Computed values

Compound, Symmetry, Method, Formation energy per atom [eV atom⁻¹]
monoclinic Cu2CsF5, P21/c, r2SCAN, -2.17
tetragonal Sc4BC4, P4/mmm, r2SCAN, -0.60
monoclinic Bi2Sc4PSe, P2/m, r2SCAN, -1.27
CaSiCl, R-3m, r²SCAN+rVV10, -1.57
trigonal TiAl2Sr3O9, P-3m1, r2SCAN, -3.06
monoclinic Sc2MnLi3S6, C2/m, r2SCAN, -1.71
orthorhombic SnGaIrCa, Amm2, r2SCAN, -0.64
K2AgP4O12, Cc, r2SCAN, -2.16
orthorhombic Ni2Zr3Hf, Fmm2, r2SCAN, -0.31
Ca5PtAg4, P4/mmm, r2SCAN, -0.42
tetragonal In4RhY5, P4/mmm, r2SCAN, -0.67
Ra2AcAg5S6, C2/m, r²SCAN+rVV10, -1.23
tetragonal Al4Au4La, P42/nmc, r2SCAN, -0.62
triclinic C8H4Cl12CuN6, P-1, r²SCAN+rVV10, -0.14
orthorhombic InBa11Sb9, Iba2, r²SCAN+rVV10, -1.27
orthorhombic In3Y2Ge, Pmm2, r2SCAN, -0.48
trigonal Tc2HgLaO8, P-3m1, r²SCAN+rVV10, -1.80
tetragonal Ga3ZnAu4Y2, P-4m2, r2SCAN, -0.65
CaPtIn2, Cmcm, r2SCAN, -0.82
monoclinic Co2CuNaCl6, C2/c, r²SCAN+U+rVV10, -1.10
hexagonal AlNi8Gd3, P63/mmc, r2SCAN, -0.35
monoclinic SrHPO3·H2O, P21/c, r²SCAN+rVV10, -2.04
monoclinic AcTl2K3O6, C2/m, r2SCAN, -1.67
hexagonal Zn2NiCa2P3, P63/mmc, r2SCAN, -0.90